Al2O3 [Pbcn] | r2SCAN+rVV10 | incompressibility 260 GPa; vs experiment: Al2O3 (corundum, R-3c): bulk modulus 251 GPa (adiabatic)
LuCo3Be2 [P6/mmm], (21-30) surface | r²SCAN | γ_surf 2.37 J/m²